With r²SCAN, we obtain for intermetallic VRuRhIr in Pmmm an elastic constant (C11) of 457 GPa, an elastic constant (C12) of 243 GPa, an elastic constant (C13) of 230 GPa, an elastic constant (C22) of 473 GPa, an elastic constant (C23) of 219 GPa and an elastic constant (C33) of 484 GPa.

With r²SCAN, we obtain for cobalt titanium sulfide (CoTi4S8) in C2/m an elastic constant (C46) of -7.6 GPa.

Calculations on SnW3P6O24 in P1 with r2SCAN+U yield an elastic constant (C44) of 63.5 GPa, an elastic constant (C55) of 59.4 GPa, an elastic constant (C66) of 47.1 GPa, an elastic constant (C14) of -18.8 GPa, an elastic constant (C15) of -9.3 GPa and an elastic constant (C16) of 0.5 GPa.

With r²SCAN, we obtain for manganese cobalt silicide (Mn5Co6Si) in Immm an elastic constant (C44) of 164 GPa, an elastic constant (C55) of 87.7 GPa and an elastic constant (C66) of 166 GPa.

Calculations on Ca2PtAlO6 in P21/c with r²SCAN yield an elastic constant (C11) of 287 GPa, an elastic constant (C12) of 140 GPa, an elastic constant (C13) of 134 GPa, an elastic constant (C22) of 290 GPa, an elastic constant (C23) of 132 GPa and an elastic constant (C33) of 309 GPa.

With r²SCAN, we obtain for La4SiO8 in Pnma an elastic constant (C44) of 47.2 GPa, an elastic constant (C55) of 42.3 GPa and an elastic constant (C66) of 45.4 GPa.

Calculations on iron vanadium oxide (FeV2O4) in I41/a with r2SCAN+U yield an elastic constant (C11) of 273 GPa, an elastic constant (C12) of 119 GPa, an elastic constant (C13) of 154 GPa, an elastic constant (C33) of 251 GPa, an elastic constant (C44) of 72.1 GPa and an elastic constant (C66) of 32.5 GPa.

Calculations on BaLa2Se4 in Cmcm with r2SCAN+rVV10 yield an elastic constant (C11) of 94.2 GPa, an elastic constant (C12) of 37.2 GPa, an elastic constant (C13) of 30.9 GPa, an elastic constant (C22) of 74.0 GPa, an elastic constant (C23) of 42.5 GPa and an elastic constant (C33) of 68.7 GPa.

Calculations on praseodymium niobium oxide (PrNb3O9) in P21/c with r²SCAN yield an elastic constant (C46) of -2.8 GPa.

With r²SCAN, we obtain for β-AlCaF5 an elastic constant (C46) of 8.7 GPa.

Calculations on intermetallic CaNiGa2 in Cmcm with r²SCAN yield an elastic constant (C11) of 151 GPa, an elastic constant (C12) of 38.5 GPa, an elastic constant (C13) of 70.2 GPa, an elastic constant (C22) of 82.8 GPa, an elastic constant (C23) of 33.9 GPa and an elastic constant (C33) of 122 GPa.

Calculations on zirconium ruthenium oxide (Zr3RuO) in Cmcm with r²SCAN yield an elastic constant (C44) of 40.2 GPa, an elastic constant (C55) of 97.2 GPa and an elastic constant (C66) of 98.6 GPa.